formula & system & theory & remark & reaction energy relative to isolated adsorbed species, without coadsorbate interactions [eV] \\
\hline
surface reaction CHOH(ads) → CH(ads) + OH(ads) on CH3C-covered Ir(111) (5.8 CH3C per nm²) & 1.03 nm² cell & rev-vdW-DF2 & not checked against measurements & -0.20 \\
reaction Rh(C2H4)2(acac)* → Rh(C2H4)(acac)* + C2H4* on Rh(100) & acac: acetylacetonate & RPBE//rev-vdW-DF2 & this method puts whole depositions too far uphill & -1.07 \\